First-principles data

HSE06 hybrid DFT gives rhombohedral lanthanum ferrite a birefringence at 193 nm from the HSE06 band structure of 0.001 and a refractive index n at 193 nm from the HSE06 band structure of 1.95.

HSE06 hybrid DFT gives Mg2PdO4 [Cmmm, no. 65] (wavelength: 193) a birefringence at 193 nm from the HSE06 band structure of 0.974.

HSE06 hybrid DFT predicts that BaPdF5 [C2/c, no. 15] has a birefringence at 193 nm from the HSE06 band structure of 0.933 and a refractive index n at 193 nm from the HSE06 band structure of 2.04.

HSE06 hybrid DFT predicts that Cs2CrH5 [P4/mmm] has a birefringence at 193 nm from the HSE06 band structure of 0.685 and a refractive index n at 193 nm from the HSE06 band structure of 1.44.

HSE06 hybrid DFT gives AlMoO3 [P21/m, no. 11] a birefringence at 193 nm from the HSE06 band structure of 0.335 and a refractive index n at 193 nm from the HSE06 band structure of 2.21.